Computed values

Calculations on a Hf atom (bonded to 4 Br, and to O of the surface) of intact adsorbed HfBr4 on (101) surface of α-cristobalite SiO2 bearing 2.4 trimethylsiloxy and 2.4 OH groups per square nanometer (at a coverage of 0.61/nm²) with r2SCAN+rVV10 (remark: one of several forms of this termination) yield a shortest Hf-Br bond distance of 2.43 angstrom, a maximum Hf–Br bond length of 2.55 angstrom, an adsorbate–surface Hf–O bond length of 2.29 angstrom and a height h above the top non-H atom of the adsorbate-free slab of -1.2 angstrom.